| crystal | symmetry | case | theory | remark | result |
|---|---|---|---|---|---|
| antipolar o-ZrO₂ (001) film (Pbca, freestanding, 6 cation layers thick) | - | indices based on a 10.1 × 5.3 × 5.1 Å unit cell, -1.5% in-plane biaxial strain, no adsorbates | PBEsol on r2SCAN+rVV10 geometries | not checked against measurements | γ_surf (mean of both faces, relative to the equally strained crystal) 1.70 J/m^2; total energy minus that of the strain-free bulk P21/c structure 510.2 meV per cation; E_bulk(parent crystal, same strain) − E_bulk(monoclinic P21/c, unstrained) 56.1 meV per cation; absolute electrostatic potential energy difference between the vacuum regions on either side of the slab 0.00 eV |
| vacuum-separated Hf₀.₅Zr₀.₅O₂ (110) slab containing 8 cation layers and constructed from the monoclinic structure (space group P21/c) | - | alternating Hf/Zr layers, coverage of 4 H₂O per 38 Å² surface cell on each side | PBEsol on r2SCAN+rVV10 geometries | the same calculation in r2SCAN+rVV10 missed its lab check | γ_surf (mean of both faces, relative to the crystal and free H2O at 0 K) -0.70 J/m^2; reaction energy per H₂O taken up by the bare film (negative if exothermic) -1.284 eV |
| tungsten silicide | - | (3 2 -3) face, C11b structure, unreconstructed, vicinal to (110) | LDA on rescaled PBEsol geometries | not checked against measurements | γ_surf 2.83 J/m^2 |
| polar o-phase (Pca21) HfO₂ (010) film with 4 layers of metal ions and vacuum on both sides | - | polar axis along c, in-plane lattice parameters relaxed, areas refer to the as-cut cell, clean surfaces | PBEsol on r2SCAN+rVV10 geometries | not checked against measurements | γ_surf (mean of both faces) 1.87 J/m^2; total energy relative to the bulk m-phase (P21/c) 829.8 meV per cation; total energy of the corresponding bulk phase relative to the bulk m-phase (P21/c) 60.0 meV per cation; absolute electrostatic potential energy difference between the vacuum regions on either side of the slab 0.00 eV |
| free-standing rutile (P42/mnm) SnO₂(110) slab with 4 cation layers | - | cell: 2×1, cell area: 43 Å², HCl uptake: 2 per face per cell | r2SCAN+rVV10 | not checked against measurements | γ_surf (mean of both faces, relative to the crystal and free HCl at 0 K) -0.17 J/m^2; 0 K formation energy E_f relative to bulk rutile (P42/mnm) and HCl(g) -55.8 meV per cation; reaction energy per HCl taken up by the bare film (negative if exothermic) -2.256 eV |
| β-Ga₂O₃(100) slab in vacuum (6 cation layers, bulk space group C2/m) | - | indexed on a 12.2 × 3.0 × 5.8 Å cell, 2×1 cell, with 1 × (O replaced by 2 Cl) on each face per 35 Å² cell | LDA on r2SCAN+rVV10 geometries | not checked against measurements | γ_surf (mean of both faces, relative to the crystal and free HCl and H2O at 0 K) 0.47 J/m^2; energy relative to the bulk β (C2/m) phase and free HCl and H2O at 0 K 86.6 meV per cation; total-energy change per oxygen atom of the bare film replaced by 2 Cl, with uptake of HCl and release of H₂O (exothermic if negative) -0.669 eV; absolute electrostatic potential energy difference between the vacuum regions on either side of the slab 0.00 eV |
| substrate-free film of 7 cation layers cut parallel to (11-20) from a wurtzite-type AlN crystal (P63mc) | - | bare surfaces | LDA on r2SCAN+rVV10 geometries | not checked against measurements | γ_surf (mean of both faces) 2.58 J/m^2; total energy minus that of bulk wurtzite (B4, P63mc) 614.6 meV per cation; absolute electrostatic potential energy difference between the vacuum regions on either side of the slab 0.00 eV |
| rhodium monosilicide(101) surface | Pnma, #62 | outer planes as cut: Si/Si/Si/Si at depths of 0.0/0.5/1.6/2.0 Å, axes: 5.6 × 3.1 × 6.4 Å | optB88-vdW//rev-vdW-DF2 | not checked against measurements; the surface reconstructs far from this termination | γ_surf (at mid-range chemical potentials) 2.60 J/m^2 |
| freestanding anatase-phase (I41/amd) TiO₂ nanosheet with (112) faces and 6 cation layers | - | bare surfaces | r2SCAN on r2SCAN+rVV10 geometries | not checked against measurements | γ_surf (mean of both faces) 0.99 J/m^2; absolute electrostatic potential energy difference between the vacuum regions on either side of the slab 0.01 eV |
| a free-standing (010) film of 9 cation layers cut from θ (C2/m) Al2O3 | - | indexed on a 11.8 × 2.9 × 5.6 Å cell, bare | r2SCAN+rVV10 | not checked against measurements | γ_surf (mean of both faces) 2.26 J/m^2; energy relative to the bulk α (corundum, R-3c) phase 578.0 meV per cation; energy of the crystal that it was cut from relative to the bulk α (corundum, R-3c) phase 76.9 meV per cation; absolute electrostatic potential energy difference between the vacuum regions on either side of the slab 0.00 eV |
| niobium disilicide(11-21) surface | P6₄22, #181 | outer planes as cut: NbSi/Si/NbSi2/NbSi at depths of 0.0/0.1/0.4/0.8 Å | rev-vdW-DF2 | not checked against measurements | γ_surf 2.15 J/m^2 |
| (210) slab in vacuum with 14 cation layers cleaved from bulk rock-salt MgO (space group Fm-3m) | - | bare surfaces | r2SCAN+rVV10 | not checked against measurements | γ_surf (mean of both faces) 2.06 J/m^2; energy relative to the bulk rock salt (Fm-3m) phase 360.0 meV per cation; absolute electrostatic potential energy difference between the vacuum regions on either side of the slab 0.00 eV |